Calculations on HfZrMoCu in F-43m with r2SCAN yield an electronic density of states near the Fermi level (within about 0.2 eV) of 0.672 states/eV per atom, a ⟨vF⟩ of 4.325 10⁵ m/s, a direction-averaged ωp of 4.700 eV and a direction-averaged resistivity scaling figure of merit (ρ0λ) of 10.67 10⁻¹⁶ Ω m².

With PBEsol, we obtain for V3Mo3Ge2Si in P-62m, No. 189 (cell parameters taken from Ti3Mo3Ge2Si) an electronic density of states near the Fermi level (within about 0.2 eV) of 0.603 states/eV per atom.

With r2SCAN, we obtain for LaPt2Ag3 in P6/mmm, No. 191 an electronic density of states near the Fermi level (within about 0.2 eV) of 0.257 states/eV per atom, a direction-averaged ωp of 4.550 eV, a Drude ħω_p (ab-plane component) of 3.233 eV, an unscreened plasma frequency along c of 6.418 eV, a direction-averaged resistivity scaling figure of merit (ρ0λ) of 20.26 10⁻¹⁶ Ω m² and an in-plane ρλ product of 35.07 10⁻¹⁶ Ω m².

Calculations on TaMn4Ru in F-43m, No. 216 (under biaxial strain of -1% in the (111) plane) with rVV10 yield an electronic density of states near the Fermi level (within about 0.2 eV) of 1.038 states/eV per atom, a strain-induced change in total energy of 3.939 meV/atom and an average in-plane stress (tensile positive) of -4.935 GPa.

Calculations on Zr2NbPd in P4/mmm, No. 123 with HSE06 yield an electronic density of states near the Fermi level (within about 0.2 eV) of 0.650 states/eV per atom and a ⟨vF⟩ of 4.727 10⁵ m/s.

Calculations on LaNi2Ga in R-3m, No. 166 with r2SCAN yield an electronic density of states near the Fermi level (within about 0.2 eV) of 0.684 states/eV per atom, a ⟨vF⟩ of 4.048 10⁵ m/s, a direction-averaged ωp of 4.863 eV, a Drude ħω_p (ab-plane component) of 5.309 eV, an unscreened plasma frequency along c of 3.821 eV and a direction-averaged resistivity scaling figure of merit (ρ0λ) of 10.91 10⁻¹⁶ Ω m².

Calculations on Ti2InB2 in Cmmm, No. 65 with AM05 yield an electronic density of states near the Fermi level (within about 0.2 eV) of 0.387 states/eV per atom.

Calculations on Nb4C2SeSTe2 in Cm, No. 8 ((100) in-plane biaxial strain of +1.5%, no out-of-plane cell relaxation) with vdW-DF-C09 yield an electronic density of states near the Fermi level (within about 0.2 eV) of 0.196 states/eV per atom.

Calculations on Sr2Au in Cmce, No. 64 with r2SCAN yield an electronic density of states near the Fermi level (within about 0.2 eV) of 0.787 states/eV per atom.

With HSE06, we obtain for TiWSi in P4/nmm, No. 129 (cell parameters taken from TiVSi) an electronic density of states near the Fermi level (within about 0.2 eV) of 0.420 states/eV per atom.

With HSE06, we obtain for AgCu5 in P4/mmm, No. 123 (+1.5% uniaxial deformation along [110]) an electronic density of states near the Fermi level (within about 0.2 eV) of 0.236 states/eV per atom, a strain-induced change in total energy of 0.187 meV/atom and a uniaxial stress (+ tensile, − compressive) of 0.721 GPa.

Calculations on Pt2Si in P-62m with revTPSS yield an electronic density of states near the Fermi level (within about 0.2 eV) of 0.207 states/eV per atom.